Simulation summary

La3In2Ge in P-3m1, (10-10) surface, 4.7 Å film by AM05 -> theoretical bandgap 0.00 eV
PdSeICl in P-1, sheet, 2 layers by HSEsol (remark: doubtful: the cells may differ in a second way, such as a distortion that only some of them made, so their differences needn't come from the stated change) -> theoretical bandgap 1.78 eV
ScNi₂Sb in Fm-3m, (110) surface plane, 6.5 Å thick layer by GGA-PBEsol -> theoretical bandgap 0.00 eV
Cr4AgZnSe8 in I-4m2, Bi substituting for Se (next to 1 Ag and 3 Cr), 1 in 16 by DFT-LDA -> density of states within about 0.4 eV of the Fermi energy 0.356 states/eV per atom, spin polarization near E_F 46.52 %, total spin magnetic moment of the cell 23.54 μB, maximum atom-resolved spin moment 3.333 μB